Computed values

- strontium copper nickel arsenide (Sr₂CuNi₃As₄) (space group C222): SevenNet-l3i5 (machine-learned potential) E_f -0.64 eV/atom
- Al3InP2As2 (space group Fmm2): AM05 (remark: doubtful: it includes the strain energy of another functional's geometry) E_f -0.39 eV/atom
- tungsten molybdenum silicide (W₂MoSi₆) (space group C222): SevenNet-l3i5 (machine-learned potential) E_f -0.36 eV/atom
- Zn₄Mg₄Te₅Se₃ (space group Pm): PET-OMat-S+D3(BJ) (machine-learned potential) E_f -0.68 eV/atom
- Mo₃SSe₅ (space group Cm), 2D sheet, 1-layer slab: optB88-vdW (remark: doubtful: it includes the strain energy of another functional's geometry) E_f -0.63 eV/atom
- Ni-Al compound Ni₂Al₅ (space group C2/m): r²SCAN+rVV10 (remark: doubtful: it includes the strain energy of another functional's geometry) E_f -0.33 eV/atom
- beta-Ga₂O₃: DFT (LDA) E_f -2.25 eV/atom; vs experiment: formation enthalpy -1089 kJ/mol (298.15 K)
- PdSeS (space group Pca21): DFT-PBEsol E_f -0.29 eV/atom